Simulation summary

Within HSE, AgCu2Zn3 (P4/mmm) (remark: doubtful: it includes the strain energy of another functional's geometry) is found to have a formation energy from the elements of -0.09 eV per atom.

Ca₃Ag₃PSb₂ (P6̄2m, #189) was studied in GGA-PBEsol, where its elastic tensor component C44 equals 39.04 GPa, its ν_VRH equals 0.255, its longitudinal acoustic velocity (polycrystalline average) equals 4.352 km s⁻¹, its polycrystalline shear wave velocity equals 2.497 km s⁻¹ and its Debye temperature derived from elastic moduli equals 292.9 K.

A neutral Pt vacancy (site 1 of 5) in Pt5Ni3Si8 (Pm) (32-atom cell) was studied in r²SCAN, where its DOS near EF (about ±0.4 eV) equals 0.242 states/eV per atom.

Si substituting for V in Cu3V2O8 (P21/c) (1 in 4) was studied in HSE (remark: not the ground state), where its ΔE_sub equals 1.60 eV.